First-principles data

Crystal; Case; Method; Remark; Energy cost of dividing into two surface-bound clusters with 3 and 2 atoms [eV]
adsorbed cobalt cluster of 5 atoms on clean IrO₂(110); lowest-energy geometry found, no chemical reaction with the support; r2SCAN+rVV10; "this method missed its lab check; may include a change of the surface itself; rests on an intact structure that is metastable against reacting with the surface; the thin slab distorts"; 0.44